[r²SCAN] NiScSi₂ (Cmcm): formation energy per atom = -0.77 eV per atom
[PBEsol] ZrO2: monoclinic ZrO2 with 1 H added, in charge state +1, structure 94f585: energy relative to the starting structure = -0.69 eV
[G0W0@r²SCAN] 2H delafossite AlAuO₂, start: r²SCAN: lowest direct r2SCAN+G0W0 bandgap = 2.72 eV, r2SCAN-based G0W0 direct–fundamental gap difference = 0.82 eV
[r²SCAN+rVV10] SnPa₃B (Pm3̄m) (remark: the magnetic order is undecided): magnetic moment per atom = 0.14 μ_B/atom
[r²SCAN] GaAs with 50% GaP, doped with 10^19.3 cm⁻³ Be, grown at 1000 °C with anion share 0.45 and 10^−1 bar of hydrogen, annealed at 550 °C: log10 p (cm^-3) = 19.30, base-10 logarithm of the equilibrium solubility in cm⁻³ = 20.54, dopant supersaturation = -0.673 eV
[r²SCAN] HfCdRb₂O₄ (P2/m), neutral vacant Cd site (Va_Cd), Cd-rich conditions: formation energy E_f = 4.57 eV
[r²SCAN] BaPoO3 (P21/m): formation energy per atom = -1.93 eV per atom
[r²SCAN] Bi₂KTe₄ (101̄1) surface (R3̄m): E_surf = 0.12 J/m^2